Within r2SCAN molecular dynamics, one impact of a neutral 25 eV Ar atom on initially bare W(110), after adding 7.1 Cl per nm² (incident along the normal, on a line that passes 1.48 Å from Cl 1.9 Å above the top and 0.57 Å from W at the top, slab at 0 K) (remark: one trajectory, not a mean) is found to have an Ar projectile depth at deepest penetration (from the topmost host atom, positive downward) of -1.40 Å, a nearest approach of the impinging particle to any chlorine atom of 1.93 Å, a nearest approach of the impinging particle to any tungsten atom of 1.87 Å, a maximum E_recoil over all W atoms of the slab of 2.47 eV and a maximum E_recoil over all Cl atoms of the slab of 5.05 eV.
Within r2SCAN molecular dynamics, one impact of a neutral 75 eV Ar atom on pristine ruthenium (0001) surface (perpendicular impact, aimed 0.77 Å laterally from a surface Ru atom at the very top and 1.30 Å from a deeper Ru atom 2.0 Å beneath the top, 0 K slab) (remark: one trajectory, not a mean) is found to have an Ar projectile depth at deepest penetration (from the topmost host atom, positive downward) of -0.41 Å, a nearest approach of the impinging particle to any ruthenium atom of 1.31 Å and a maximum E_recoil over all Ru atoms of the slab of 26.07 eV.